ordered Ge0.6Si0.4 [No. 44] by r2SCAN → unit-cell edge length a 3.943 angstrom, unit-cell edge length b 3.945 angstrom, lattice constant c 27.80 angstrom, ρ 4.210 g/cc, mean NN distance 2.401 angstrom
MgCd2SSe2 [No. 71] by HSE06 → computed E_gap 1.10 eV
Ta2ZrWC2 [No. 156] by PBEsol → ΔE_f -0.52 eV per atom
MgSc2C [No. 166], fixed MgSc2O cell by r2SCAN → average DOS within approximately ±0.2 eV of the Fermi level 0.646 states/eV per atom, average v_F 2.577 10⁵ m/s, intraband plasma frequency ω_p (isotropic average) 2.947 eV, unscreened plasma energy in the basal plane 3.521 eV, c-axis Drude plasma frequency 1.126 eV, ρ_0λ averaged over transport directions 19.50 10⁻¹⁶ Ω m²